formula  space group  system  theory  remark  result
zinc-blende Si₀.₅Ge₀.₅  -  H–Ga defect pair (Hᵢ–Ga_{Si}), atomically ordered alloy, global-minimum geometry for each charge state q  hybrid DFT (HSE06)  the pair may not be bound; a charge isn't stable at this strain; not checked against measurements  strain-induced change in formation energy of the defect in charge state -2 with the Fermi level at the valence band maximum, most favourable orientation, (001) biaxial strain of -2% -132 meV; strain-induced change in formation energy of the defect in charge state -2 with the Fermi level at the valence band maximum, most favourable orientation, (001) biaxial strain of +2% -452 meV; formation enthalpy change of the defect in charge state -2 with uniaxial loading along [110] to +1% strain, preferred orientation, Fermi energy at the valence-band edge -113 meV
the gas-phase ion-pair formation e⁻ + Hf(NH2)2(NMe2)2 → Hf(NH2)2(NMe2)⁺ + NMe2⁻ + e⁻  -  -  B2GP-PLYP-D3(BJ)//ωB97X-D3(BJ)  not checked against measurements  E_th (thermochemical, 0 K) 9.23 eV
gas-phase ion-pair formation e⁻ + SnH2(NCMe) → SnH2⁻ + MeCN⁺ + e⁻  -  NCMe: acetonitrile  CCSD(T)//ωB97X-D3(BJ)  not checked against measurements  E_th (thermochemical, 0 K) 11.54 eV
gaseous ZrCl(OH)2  -  name: chlorodihydroxozirconium  binary-encounter-Bethe (BEB) theory on Hartree-Fock orbitals with an ωB97M-V threshold  not checked against measurements; Hartree-Fock's electronic state may differ from DFT's  total electron-impact ionization cross section at 50 eV 10.3 Å²; total electron-impact ionization cross section at 70 eV 11.0 Å²; total electron-impact ionization cross section at 100 eV 10.8 Å²; total electron-impact ionization cross section at 200 eV 8.81 Å²; total electron-impact ionization cross section at 500 eV 5.29 Å²; total electron-impact ionization cross section at 1000 eV 3.23 Å²
amorphous Si₃N₄ with surface densities of 4.3 NH₂ and 4.3 NH per nm²  -  reaction aniline → NHPh* + H* (by N-H scission, opening one of the surface's Si-N bonds), surface cell area 1.16 nm²  r²SCAN+rVV10  not checked against measurements; its edge-sharing tetrahedra may be unusually reactive; one patch of a glass that a learned potential made; the slab has a lower form  ΔE_r for forming the adsorbed products from the non-interacting reactants -0.73 eV
FeSi-type RuSi  P2₁3, No. 198  interstitial Fe, growth conditions chosen to minimise the dopant's formation energy, Fe chemical potential -0.04 eV referenced to the element  r²SCAN with HSE06 band edges  an unsure finite-size correction; a lower state may be missing; not checked against measurements  defect formation energy at the valence band maximum (q = +2) 3.51 eV; defect formation energy at the valence band maximum (q = +1) 3.83 eV; defect formation energy at the valence band maximum (q = 0) 4.18 eV; defect formation energy at the valence band maximum (q = -1) 4.74 eV; defect formation energy at the valence band maximum (q = -2) 5.44 eV; formation energy for E_F in the middle of the band gap 4.18 eV
Cu  Fm-3m, No. 225  unsupported 1.86-nm-thick nanosheet with (111) faces, made, 9 atomic planes, ordered array of 9 N adatoms per nm² on the upper surface  RPBE on rescaled r²SCAN geometries  -  density of states at the Fermi energy per conductor atom 0.354 states/(eV atom)
LaIrGe  I4₁md, No. 109  structure optimized with r2SCAN  HSE06 + Boltzmann transport with a constant relaxation time  the same calculation in r2SCAN missed its lab check on Hall coefficients for a constant mean free path  ordinary Hall coefficient R_0 at 295 K in a weak field parallel to a (negative for electron-like carriers) 5.61 ×10⁻¹⁰ m³/C; initial slope dρ_H/dB of the ordinary Hall resistivity at 295 K for B ∥ c (negative if electron-like) -2.48 ×10⁻¹⁰ m³/C; direction-averaged initial slope dρ_H/dB of the ordinary Hall resistivity at 295 K (negative if electron-like) 2.92 ×10⁻¹⁰ m³/C
the gas-phase dissociative electron attachment e⁻ + WOI2 → WOI + I⁻  -  -  r²SCAN-D4//ωB97X-D3(BJ)  not checked against measurements  E_th (thermochemical, 0 K) 0.41 eV
the reaction SiH4* → SiH3* + H* on Mo(110) precovered with 7.1 F per nm²  -  1.12 nm² cell  optB88-vdW//rev-vdW-DF2  the same calculation in rev-vdW-DF2 missed its lab check on clean surfaces' barriers; the layer rearranges into a higher form than its reference, and a lower one may exist; the clean surface's value is doubtful  E_TS(covered) − E_TS(clean), both relative to the gas phase 0.74 eV
gas-phase dissociative ionization e⁻ + CuCp(C2H4) → CuCp + C2H4⁺ + 2 e⁻  -  -  ωB97M-V//ωB97X-D3(BJ)  not checked against measurements  E_th (thermochemical, 0 K) 11.86 eV
Ag substituting for Si at the Σ11 (113)[1-10] symmetric tilt grain boundary in fluorite CoSi2  -  1.07 solute atoms per nm²  r²SCAN + Landauer transport  this method missed its lab check on pure metals' clean boundaries; may not be converged  excess specific resistance relative to the clean boundary 0.12 fΩ m²; RA 2.11 fΩ m²; average reflection probability R 62.8 %; area-normalized Landauer conductance 0.2982 ×10¹⁵ S/m²